Computed values

## orthorhombic Nb4AlC2 (space group Cmcm, no. 63)
r²SCAN results
mean imaginary part of the interband dielectric function from 800 to 2500 nm: 34

## tetragonal Zr2NbSn (space group P4/mmm, no. 123)
r²SCAN results
mean imaginary part of the interband dielectric function from 800 to 2500 nm: 36

## tetragonal Ti4Sn2N (space group I4/mmm, no. 139)
r²SCAN results
mean imaginary part of the interband dielectric function from 800 to 2500 nm: 33

## orthorhombic Ti2Ir3Al (space group Cmmm, no. 65)
r²SCAN results
mean imaginary part of the interband dielectric function from 800 to 2500 nm: 24

## tetragonal MgAg4Au5 (space group P4/mmm, no. 123)
r²SCAN results
mean imaginary part of the interband dielectric function from 800 to 2500 nm: 24

## tetragonal Ti5MnAl2 (space group I4/mmm, no. 139)
r²SCAN results
mean imaginary part of the interband dielectric function from 800 to 2500 nm: 35

## Heusler LiAg2In
r²SCAN results
mean imaginary part of the interband dielectric function from 800 to 2500 nm: 13

## Sc3NiGe3 (space group C2/m)
r²SCAN results
mean imaginary part of the interband dielectric function from 800 to 2500 nm: 31

## orthorhombic Nb2V3B6 (space group Cmmm, no. 65)
r²SCAN results
mean imaginary part of the interband dielectric function from 800 to 2500 nm: 35

## rhombohedral Ni2IrPt2 (space group R-3m, no. 166)
r²SCAN results
mean imaginary part of the interband dielectric function from 800 to 2500 nm: 68

## orthorhombic Y3AlC3 (space group Pmma, no. 51)
r2SCAN+rVV10 results
mean imaginary part of the interband dielectric function from 800 to 2500 nm: 18

## monoclinic Ag3SnSe2S2 (space group C2, no. 5)
r2SCAN+rVV10 results
mean imaginary part of the interband dielectric function from 800 to 2500 nm: 5.9

## hexagonal HfRuC (space group P-62m, no. 189)
r²SCAN results
mean imaginary part of the interband dielectric function from 800 to 2500 nm: 14

## Ta6O (space group C2/m)
r²SCAN results
mean imaginary part of the interband dielectric function from 800 to 2500 nm: 39

## rhombohedral Sc4IrZn2Ga (space group R-3m, no. 166)
r²SCAN results
mean imaginary part of the interband dielectric function from 800 to 2500 nm: 31

## tetragonal ScRh4B4 (space group P42/nmc, no. 137)
r²SCAN results
mean imaginary part of the interband dielectric function from 800 to 2500 nm: 32